Task: estimate the DFT-PBEsol result for MnCdZnO3 (P-3m1) (remark: not the ground state).
Answer: formation energy from the elements -1.18 eV per atom

Q: What does rev-vdW-DF2 give for Cd3S2Se4Zn3 (P3m1)?
A: The formation energy from the elements is -0.64 eV per atom.

Task: estimate the r²SCAN+D4 result for CdF6Si (Fm-3m).
Answer: formation energy from the elements -3.07 eV per atom

Q: What does rSCAN give for IK2NaO (P4/mmm) (remark: doubtful: it includes the strain energy of another functional's geometry)?
A: The formation energy from the elements is -1.45 eV per atom.

Task: estimate the MACE-MPA-0 (machine-learned potential) result for CuGe2Ni2Pd (P4mm).
Answer: formation energy from the elements -0.26 eV per atom

Q: What does GAM give for ordered Cs0.5Rb0.5O (C222_1) (remark: doubtful: it includes the strain energy of another functional's geometry)?
A: The formation energy from the elements is -0.79 eV per atom.

Q: What does DFT-HSE06 give for Ga2NSc6 (Fm-3m) (remark: doubtful: it includes the strain energy of another functional's geometry)?
A: The formation energy from the elements is -0.82 eV per atom.

Q: What does DFT-PBEsol give for As2MoSi2Ta (P4mm)?
A: The formation energy from the elements is -0.47 eV per atom.

Q: What does MS0 give for Al3PAsSb (Imm2)?
A: The formation energy from the elements is -0.52 eV per atom.

Q: What does DFT-PBEsol give for Al5As3Bi2 (R3m)?
A: The formation energy from the elements is -0.15 eV per atom.

Q: What does DFT-r2SCAN give for CoCu8Ni3 (P-3m1)?
A: The formation energy from the elements is 0.04 eV per atom.

Q: What does DFT-r2SCAN give for N6PVZn4 (Cm)?
A: The formation energy from the elements is -0.57 eV per atom.

Q: What does SCAN give for W2Ag (Fmmm) (remark: doubtful: it includes the strain energy of another functional's geometry)?
A: The formation energy from the elements is 0.47 eV per atom.

Task: estimate the r²SCAN+D3(BJ)-ATM+SOC result for S5SeTi3 (R3).
Answer: formation energy from the elements -1.54 eV per atom

Q: What does DFT-r2SCAN give for KHgBiF6 (P-6)?
A: The formation energy from the elements is -2.39 eV per atom.

Q: What does DFT-HSE06 give for Al2BInSb4 (P3m1) (remark: doubtful: it includes the strain energy of another functional's geometry)?
A: The formation energy from the elements is 0.08 eV per atom.